Calculated properties

[r2SCAN] CeCu2S4Tl2 [C2/m]: hole mass along the b-axis = 0.70 m_0, m* of holes at 14° from the a-axis = 14 m_0, m* of holes at 14° from the normal to (001) = 35 m_0
[r2SCAN] Ba2O7V2 [P-1]: hole mass 3° off the (010) normal = 11 m_0, m* of holes at 25° from the a-axis = 27 m_0, m* of holes at 26° from the normal to (001) = 47 m_0
[r2SCAN] alpha-GaHO2 [Pnma]: hole mass along the b-axis = 4.3 m_0, a-axis hole effective mass = 4.4 m_0, mh* along c = 4.6 m_0
[r²SCAN+rVV10] Ag2Cl6InTl [R3]: effective mass of holes in the a–b plane = 2.1 m_0, mh* along c = 1.5 m_0
[r2SCAN] LiTlCuF6 [P-31c]: effective mass of holes in the a–b plane = 7.4 m_0
[r2SCAN] BiGaPd2Zr2 [I-42d]: effective mass of holes in the a–b plane = 0.93 m_0, mh* along c = 0.98 m_0
[r2SCAN] DyO2Rb [R-3m]: effective mass of holes in the a–b plane = 1.8 m_0, mh* along c = 3.5 m_0
[r2SCAN] CaGaInO4 [Cmcm]: a-axis hole effective mass = 0.97 m_0, mh* along c = 8.8 m_0, hole mass along the b-axis = 21 m_0